1. Mo (Im-3m), He–vacancy complex, He next to 14 Mo: r2SCAN+rVV10 on rescaled r2SCAN geometries (remark: not checked against measurements) binding energy of interstitial He to the vacancy (positive if they attract, without zero-point energy) 3.72 eV, binding energy of interstitial He to the vacancy (positive if they attract, with zero-point energy from r2SCAN) 3.73 eV
2. fluorine-terminated silicon (100) in the 2×1 reconstruction (one F at each end of every dimer), one impact of a neutral 15 eV Ar atom, incident along the normal, aimed at a point 0.1 Å from the highest atom, which is F, on a line that passes 0.11 Å from F 1.5 Å above the top and 0.60 Å from Si at the top, slab at 0 K: PBEsol on r2SCAN geometries (remark: not checked against measurements; one trajectory, not a mean) lasting energy change (of the relaxed slab and whatever left it, at rest, over the untouched slab and the free projectile) 3.27 eV
3. clean copper (111) versus OH-terminated amorphous HfO2 (6.7 OH/nm²), initial uptake of bis(cyclopentadienyl)dimethylhafnium after the inhibitor trimethoxy(propyl)silane (100 Pa; a full layer wherever it stays), precursor at 10 Pa: transition-state theory on r2SCAN+rVV10 (no better than guessing on published processes) (remark: this method missed its lab check on sticking probabilities; first steps on ideal surfaces, not a film's selectivity; one patch of a glass that a learned potential made; the limits are for a further step that takes 1 s or no time; this approach missed its lab check on selectivity) lower limit of log10 of the uptake rate on Cu(111) over that on HfO2 (150 °C) 35.7, upper limit of log10 of the uptake rate on Cu(111) over that on HfO2 (150 °C) 40.4
4. gas-phase reaction SiH3(NiPr2) + HF → SiH2F(NiPr2) + H2: r2SCAN-D4//PBE0-D3(BJ) reaction enthalpy at 298 K -150.3 kJ/mol
5. amorphous In-Ga-Zn oxide (In:Ga:Zn = 1:3:2), Ga atom (with a share of the trapped electrons; neighbours O at 1.89, 1.90 and 1.96 Å; nearest metal Ga at 2.49 Å; 2.37 Å from the defect) at interstitial H (charge -1; as a hydroxyl; nearest metals Zn at 2.3 Å, Ga at 2.4 Å, Ga at 2.4 Å, In at 2.8 Å and In at 3.2 Å): HSE06 ΔSCF on r2SCAN geometries (remark: not checked against measurements; a learned potential made the glass; metals trap two of the electrons, and in HSE06 such forms are almost never as stable as charge +1; includes a lasting rearrangement of the glass; without the cell's charged background, about 0.2 eV higher per unit of positive charge) core-level Ga 2p binding-energy shift (relative to its element's mean in the defect-free film) 0.04 eV
6. gas-phase dissociation Cu(acac)(PH3) → Cu(acac) + PH3, acac: acetylacetonato: B2GP-PLYP-D3(BJ)//ωB97X-D3(BJ) (remark: not checked against measurements) bond dissociation energy at 0 K 1.50 eV
7. the aqueous reaction H2O + [PH(O)2(OPH(O)2)]²⁻ → [PH(O)2(OH)]⁻ + [PH(O)2(OH)]⁻, undissociated molecules at 1 mol/L in pure water, no explicit solvent: ωB97M-V/C-PCM//B3LYP-D4 (remark: checked against only a few measurements; continuum solvation is poor at so high a charge) Gibbs energy of reaction at 25 °C -14.8 kJ/mol
8. methylated amorphous SiO2 (a model of SiOCH), with 2.8 Si-CH3 and 1.4 OH per nm², reaction O-H* + MoO2Br2 → O-MoO2Br* + HBr, 1.45 nm² cell: HSE06-D3(BJ)//r2SCAN+rVV10 (remark: not checked against measurements; one patch of a glass that a learned potential made; the slab may have a lower form) reaction energy (from the separated reactants to the adsorbed products) -0.55 eV, reaction energy (from the separated reactants to the separated products) -0.17 eV, desorption energy of the gaseous product 0.39 eV
9. gas-phase dissociative electron attachment e⁻ + SiMe2Cl → SiMe2⁻ + Cl: r2SCAN-D4//ωB97X-D3(BJ) (remark: not checked against measurements) thermochemical threshold energy at 0 K 3.45 eV
10. aqueous Si-Ge scission with NH3 as the etching species (SiH2(GeH3)-GeH3 cluster for SiGe), 3 further explicit waters, etchant at 1 mol/L, direct path with no adduct: PBE0-D3(BJ)/SMD//B3LYP-D4 (remark: this method missed its lab check; the change with temperature is unreliable; ωB97M-V's barriers for Ge and SiGe are far above those from measured etch rates) log10 of the Eyring rate per bond in s⁻¹ (80 °C, 1 mol/L of etchant) -6.6
11. complexation equilibrium [RhCl(H2O)5]²⁺ + Cl⁻ ⇌ [RhCl2(H2O)4]⁺ + H2O in water: ωB97M-V/SMD//B3LYP-D4 with 12 explicit outer waters (remark: this method missed its lab check; the method's mean absolute error on like measurements is 1.8 log units) log10 of the binding constant at 25 °C 1.9, standard Gibbs energy of reaction at 25 °C -10.6 kJ/mol
12. 4H-SiC, iridium at the silicon position, on the 2b site with 4 C neighbours at a mean 1.89 Å: hybrid DFT (HSE06) emission width at 300 K (hole capture at charge 0) 0.39 eV
13. gas-phase reaction Ti(OMe)4(py) → Ti(OMe)4 + pyridine, py: pyridine: ωB97M-V//PBE0-D3(BJ) (remark: not checked against measurements) bond dissociation enthalpy at 298 K 52.3 kJ/mol, Gibbs energy of reaction at 298 K and 1 bar 0.0 kJ/mol, Gibbs energy of reaction at 500 K and 1 bar -35 kJ/mol, Gibbs energy of reaction at 700 K and 1 bar -69 kJ/mol
14. amorphous phase of In-Ga-Zn-O with 1:1:4 cation stoichiometry, Ga atom (bonded to 4 O; 2.93 Å from the defect) at an O vacancy (charge 0; the missing O was bonded to 1 In, 1 Ga and 1 Zn; nearest metals In at 1.1 Å, Zn at 1.8 Å, Ga at 2.9 Å, Zn at 3.1 Å and Zn at 3.3 Å): LAK on r2SCAN geometries (remark: such values missed their lab check; a learned potential made the glass) quadrupole coupling C_Q of ⁷¹Ga 23.6 MHz
15. amorphous InGaZnO4 of low density (5.53 g/cm³), O atom (neighbours Ga at 1.84 Å (which has 3 O), Zn at 2.07 Å (4 O), Zn at 2.12 Å (4 O), In at 2.18 Å (6 O); 2.47 Å from the defect) at an O vacancy (charge +1; the missing O was bonded to 2 In, 1 Ga and 1 Zn; nearest metals Ga at 1.7 Å, Zn at 2.0 Å, In at 2.5 Å, In at 2.9 Å and Ga at 3.2 Å): HSE06 on r2SCAN geometries (remark: not checked against measurements; a learned potential made the glass; this form is never the stable one in HSE06) isotropic ¹⁷O hyperfine coupling -41.4 MHz, principal ¹⁷O hyperfine value (smallest in size) -30.4 MHz, principal ¹⁷O hyperfine value (middle in size) -30.9 MHz, principal ¹⁷O hyperfine value (largest in size) -62.9 MHz
16. bare RuAl (110) substrate, surface Ru atom (bonded to 6 Al and 4 Ru, and to C of the adsorbate; 0.1 Å above the adsorbate-free surface's top heavy atom; one of 2 alike) beside reacted CF2 (split into CF (on Ru) and F (on Al)), coverage 1.00 per nm²: PBEsol ΔSCF on r2SCAN+rVV10 geometries (remark: its lab check passed, but had no case like this; other products may be lower) core-level Ru 3d5/2 binding-energy shift (relative to the substrate's own line) 0.41 eV
17. amorphous-phase Ga2O3, Ga atom (bonded to 5 O; 3.19 Å from the defect) at interstitial H (charge -1; as H on metal; nearest metals Ga at 1.6 Å, Ga at 2.8 Å, Ga at 2.9 Å, Ga at 3.0 Å and Ga at 3.2 Å): LAK on r2SCAN geometries (remark: such values missed their lab check; a learned potential made the glass; usually not the lowest form at this charge) quadrupole coupling C_Q of ⁷¹Ga -11.5 MHz
18. the gas-phase reaction SiMe3Cl + NH3 → SiMe2Cl(NH2) + CH4: r2SCAN-D4//PBE0-D3(BJ) (remark: not checked against measurements; the barrier from the reactants' complex may be much higher) activation enthalpy at 298 K (one step, from separated reactants) 210.5 kJ/mol
19. W on Si's site in free-standing monolayer WSi2N4: dielectric-dependent range-separated hybrid r2SCAN (remark: an unsure charge correction; such values missed their lab check) transition level above valence band (-1/-2) 3.46 eV, transition level below conduction band (-1/-2) -0.21 eV, transition level relative to the vacuum level (-1/-2) -2.33 eV
20. reaction Ti(C6H6)2(g) + 1/2 [AlCl3]2(g) + 3/2 H2(g) → TiAl(s) + 2 C6H6(g) + 3 HCl(g): r2SCAN+rVV10//rev-vdW-DF2 (remark: this method missed its lab check, putting depositions too far uphill) electronic reaction energy 3.15 eV, reaction free energy with each gas at 1 bar (200 °C) 1.78 eV, reaction free energy with each gas at 1 bar (300 °C) 1.50 eV, reaction free energy with each gas at 1 bar (400 °C) 1.22 eV
21. gaseous Sb(NMe2)3: PBE0-D3(BJ) dipole moment 0.26 D, HOMO energy -5.73 eV, computed HOMO-LUMO gap 5.36 eV, zero-point energy 644.0 kJ/mol, standard entropy at 298 K 510 J/(mol K), harmonic wavenumber of the strongest infrared band 2955 cm-1
22. dissociation of MoSCl2 into MoSCl and Cl in the gas phase: ωB97M-V//ωB97X-D3(BJ) (remark: not checked against measurements) bond dissociation energy at 0 K 4.10 eV
23. subsurface interstitial N under the Si-terminated MnP-type RhSi(011) surface, axes b < a < c, 1.3 N atoms/nm², most stable site 2.15 to 4.3 Å deep: RPBE on rescaled rev-vdW-DF2 geometries (remark: the same calculation in rev-vdW-DF2 missed its lab check on pure metals; a whole plane shifted sideways, so it may depend on the slab's size) absorption energy (N taken from gaseous NH3 minus 3/2 H2, negative if exothermic) 3.39 eV, energy relative to N on the surface 1.53 eV
24. SiH3Cl adsorbed on the (110) facet of Mo5Si3 with Si as the terminating layer: detailed balance with unit sticking on r2SCAN+rVV10//rev-vdW-DF2 (remark: the same calculation in rev-vdW-DF2 missed its lab check on binding energies) log10 of the desorption rate constant in s⁻¹ (200 °C) 1.5, log10 of the desorption rate constant in s⁻¹ (300 °C) 4.0, log10 of the desorption rate constant in s⁻¹ (400 °C) 5.8
25. gaseous CoF(OH), name: fluoro(hydroxo)cobalt: ωB97X-D3(BJ) zero-point energy 0.384 eV
26. interstitial N in a stack of amorphous SiO2 between TiN(001) electrodes with 1.7 more O per nm², 2.0 Å from the electrode's outer plane at interface 1, 8.6×10¹³ per cm²: DFT (r2SCAN) (remark: one site in one model; not checked against measurements) formation energy at the electrode's Fermi level (against N2 molecules) 0.15 eV
27. amorphous SiN:H containing 20 at.% hydrogen (modeled as Si44N62H26), one He atom, at one cell's bottleneck, in a ring of 10 Si and 10 N atoms, centred 1.69 Å from the nearest atom of the undisturbed glass, closest contact He to H 1.94 Å, at the transition state: r2SCAN+rVV10 (remark: the glass is a bond-switching model) Bader charge of He -0.03 e, largest displacement of an atom of the glass 0.28 Å, strain energy of the glass 0.06 eV
28. Ir_6 on clean β-Si3N4(0001), lowest flat-lying form: r2SCAN+rVV10 (remark: the surface is metastable, as it has a lower form) shortest Ir-Ir distance within the cluster 2.43 Å, shortest distance to a surface N atom 1.93 Å, net Bader charge on the cluster -1.23 e, net Hirshfeld spin moment on the cluster 3.5 μB, adhesion energy against the free cluster frozen in this shape (positive if bound) 24.51 eV
29. amorphous In-Zn oxide (In:Zn = 5:1), O atom (bonded to 3 In; 2.73 Å from the defect) at interstitial H (charge -1; as H on metal; nearest metals Zn at 1.6 Å, In at 1.9 Å, In at 2.9 Å, Zn at 3.1 Å and In at 3.5 Å): LAK on r2SCAN geometries (remark: such values missed their lab check; a learned potential made the glass; usually not the lowest form at this charge) quadrupole coupling C_Q of ¹⁷O 3.18 MHz
30. wurtzite AlN co-doped with Ga (12.5% of cation sites) and Y (12.5% of cation sites), stress-free, one quasi-random Al36Ga6Y6N48 cell: hybrid DFT (HSE06) static permittivity perpendicular to c (at fixed strain) 8.94, static permittivity along c (at fixed strain) 10.80
31. 6-atom Ni cluster on the Ta(110) surface, lowest flat-lying form: r2SCAN+rVV10 shortest Ni-Ni distance within the cluster 2.55 Å, shortest distance to a surface Ta atom 2.37 Å, net Bader charge on the cluster -3.21 e, net Hirshfeld spin moment on the cluster 0.0 μB, adhesion energy against the free cluster frozen in this shape (positive if bound) 20.23 eV
32. the reaction Ru(C2H5)Cp(CO)2* + O* → Ru(C2H5)(CO)2* + cyclo[CH(O)CHCHCHCH]* on Ru(0001): RPBE//rev-vdW-DF2 (remark: this method puts whole depositions too far uphill) reaction energy (each species adsorbed separately) 0.08 eV